Q: What does DFT (r2SCAN) give for HfS₈SnV₂ (P2/m) (↑↓↑↓ spin stacking of (001) planes)?
A: The density of states within about 0.4 eV of the Fermi level is 0.381 states/eV per atom and the largest spin moment on one atom is 1.213 μB.

Q: What does mBEEF give for Co₅Ge₂Ni₂Si₂ (P3m1)?
A: The density of states within about 0.4 eV of the Fermi level is 0.543 states/eV per atom, the spin polarisation near the Fermi level is -16.54 % and the largest spin moment on one atom is 1.593 μB.

Task: estimate the hybrid DFT (HSE06) result for AsCeSb (P4/nmm) (cell parameters taken from UAsSb).
Answer: density of states within about 0.4 eV of the Fermi level 0.356 states/eV per atom

Task: estimate the DFT (r2SCAN) result for AuBa₄Li₃Pd₄Zn₄ (R3m).
Answer: density of states within about 0.4 eV of the Fermi level 0.480 states/eV per atom, shear modulus (Hill average) 15.58 GPa, Young's modulus (Hill average) 41.68 GPa, elastic constant C11 79.06 GPa, elastic constant C12 41.71 GPa and elastic constant C13 23.70 GPa

Task: estimate the DFT (LDA) result for In₂Sn₂Te₅ (P-3m1) (ordered P-3m1 structure with 29% unlike-atom pairs).
Answer: density of states within about 0.4 eV of the Fermi level 0.339 states/eV per atom

Task: estimate the HSE06+D3(BJ) result for C₂₆H₁₂Br₄GaS₁₄ (P2₁/m) (under biaxial strain of +1.6% in the (001) plane).
Answer: density of states within about 0.4 eV of the Fermi level 0.048 states/eV per atom

Q: What does rSCAN give for ordered PtS₀.₂Se₀.₈Te (P3m1) (under biaxial strain of +1% in the (0001) plane)?
A: The density of states within about 0.4 eV of the Fermi level is 0.339 states/eV per atom.

Q: What does TASK give for ordered Hf₀.₇₅Ti₀.₂₅Se₁.₂₅Te₀.₇₅ (P3m1) (+0.8% [1-100] uniaxial strain) (remark: doubtful)?
A: The density of states within about 0.4 eV of the Fermi level is 0.225 states/eV per atom.